Computed values

Task: estimate the r²SCAN result for CoPrBN in P4/nmm (remark: 4f levels left out).
Answer: calculated band-gap energy 0.00 eV